Calculated properties

gaseous SeMe(NEt2)⁺, doublet, cation of: (diethylamido)(methyl)selenium | ωB97X-D3(BJ) (remark: the ion is at best metastable) | Hirshfeld charge on the Se atom: 0.39 e | Hirshfeld charge on the methyl ligand: 0.16 e | Hirshfeld charge on the diethylamido ligand: 0.45 e | Hirshfeld spin population on the Se atom: 0.42 | Hirshfeld spin population on the methyl ligand: 0.03 | Hirshfeld spin population on the diethylamido ligand: 0.55